Within r²SCAN+SOC, Ag_Pt in hexagonal CaPtP [P-6m2] (x_Ag = 12.5%) is found to have a density of states within about 0.4 eV of the Fermi level of 0.376 states/eV per atom.
Within hybrid DFT (HSE06), orthorhombic V2MoSi [Ama2] is found to have a density of states within about 0.4 eV of the Fermi level of 0.496 states/eV per atom.
Within DFT (PBEsol), orthorhombic Hf4InBi [Cmmm] is found to have a density of states within about 0.4 eV of the Fermi level of 0.697 states/eV per atom.
Within DFT (r2SCAN), Sc_Al[0] in tetragonal ScFe2Al4 [I4/mmm] (periodic cell with 28 atoms) is found to have a density of states within about 0.4 eV of the Fermi level of 0.517 states/eV per atom, a spin polarisation near the Fermi level of -8.62 %, a net spin moment of the cell of 14.89 μB and a largest spin moment on one atom of 2.260 μB.